Simulation summary

With r2SCAN, we obtain for orthorhombic ordered Sn0.25Si0.75 in #63 a G_VRH of 52.94 GPa, a Hill Young's modulus EH of 129.6 GPa, a Hill-averaged Poisson ratio of 0.224, a Vickers hardness (empirical model) of 7.994 GPa and a longitudinal wave velocity of the polycrystalline aggregate of 6.430 km s⁻¹.

Calculations on alpha-GeSe in #62 with rev-vdW-DF2 yield a G_VRH of 18.50 GPa, a Hill Young's modulus EH of 45.87 GPa and a Hill-averaged Poisson ratio of 0.240.